DFT results

Formula & Symmetry & System & Theory & Result \\
\hline
In1 Ni2 Zr1 & Fm$\bar{3}$m, no. 225 & on the lattice of TiNi2In & LAK & calculated band gap 0.0 eV \\
As1 Bi1 Ca4 O1 & I4mm, no. 107 & on the lattice of Ca4AsSbO & M05-2X & calculated smallest valence-to-conduction band gap at the same k-point 4.628 eV \\